Computed values

harmonic transition-state theory on r2SCAN+rVV10//rev-vdW-DF2 run on the reaction SiHF3* → SiHF2* + F* on Rh(100) (remark: the same calculation in rev-vdW-DF2 missed its lab check on barriers; it probably has a faster way to split; DFT didn't follow the whole path) finished: log10 kf(200 °C) in s⁻¹ = 5.6, log10 kf(300 °C) in s⁻¹ = 6.7, log10 kf(400 °C) in s⁻¹ = 7.5, log10 of the site-normalized backward rate constant in s⁻¹ at unit coverages, 300 °C = 8.6, log10 of the fraction of gas-phase collisions with the surface that lead to reaction at 300 °C = -5.7